Computed values

wurtzite zinc telluride | PET-OMat-S (machine-learned potential) | shear modulus (VRH average): 20.93 GPa | VRH Young's modulus: 53.59 GPa | elastic stiffness constant C11: 70.76 GPa | elastic stiffness constant C12: 31.21 GPa | elastic stiffness constant C13: 19.00 GPa | elastic stiffness constant C33: 86.40 GPa; vs experiment: ZnTe (F-43m): shear modulus = 23.5 GPa, Young's modulus = 61.1 GPa
tin lead silicide Sn₂PbSi₅ (space group Cm), lattice parameters set to Sn₂GeSi₅ values | MACE-MPA-0 (machine-learned potential) | shear modulus (VRH average): 18.33 GPa | VRH Young's modulus: 50.61 GPa
ordered Cd₀.₂₅Zn₀.₇₅Se (space group P3m1) | PBE+D3 | shear modulus (VRH average): 20.15 GPa | VRH Young's modulus: 54.60 GPa | elastic stiffness constant C11: 89.32 GPa | elastic stiffness constant C12: 52.30 GPa | elastic stiffness constant C13: 42.43 GPa
ordered In₀.₇₅Al₀.₂₅Bi (space group P3m1) | RPBE (remark: doubtful) | shear modulus (VRH average): 14.53 GPa | VRH Young's modulus: 37.42 GPa | elastic stiffness constant C11: 50.38 GPa | elastic stiffness constant C12: 21.86 GPa | elastic stiffness constant C13: 15.36 GPa | elastic stiffness constant C33: 57.87 GPa